Calculated properties

According to a mean-field microkinetic model on rev-vdW-DF2 (worse than guessing on published processes), thermal ALD of W on W(110) from WCl6, then HCHO (doses: 10 Pa for 2 s then 100 Pa for 10 s, with 5 s purges) (remark: this model missed its lab check; saturation is unsure, as dense layers rebuild the surface; no growth of W, with solid C favoured; that may be false, as this functional puts deposition too far uphill) has a net W growth per cycle at 200 °C of 0.00 atoms/nm², a net W growth per cycle at 300 °C of 0.00 atoms/nm² and a net W growth per cycle at 400 °C of 0.00 atoms/nm².